hafnium vanadium oxide HfVO₄ (P2/c, no. 13), double counting: following, bands: r2scan, kelvin: 600 by r2SCAN+DMFT at 600 K, paramagnetic → largest persistent on-site moment along one axis in the paramagnetic DMFT solution 0.98 Bohr magnetons, largest instantaneous local magnetic moment along one axis from DMFT 1.52 Bohr magnetons
strontium ruthenium oxide Sr₂Ru₃O₈ (C2/m, no. 12), double counting: fixed, bands: pbesol, kelvin: 600 by PBEsol+DMFT at 600 K with a fixed double counting, paramagnetic → largest persistent on-site moment along one axis in the paramagnetic DMFT solution 1.27 Bohr magnetons, largest instantaneous local magnetic moment along one axis from DMFT 1.85 Bohr magnetons
sodium vanadium oxide Na₂VO₃ (Pnma, no. 62) by r2SCAN+DMFT at 600 K, paramagnetic → largest persistent on-site moment along one axis in the paramagnetic DMFT solution 0.99 Bohr magnetons
strontium hexahydroxocuprate(II) (Sr₂Cu(OH)₆) (P2₁/c, no. 14), double counting: following, kelvin: 600 by r2SCAN+DMFT at 600 K, paramagnetic → largest persistent on-site moment along one axis in the paramagnetic DMFT solution 0.86 Bohr magnetons, largest instantaneous local magnetic moment along one axis from DMFT 0.94 Bohr magnetons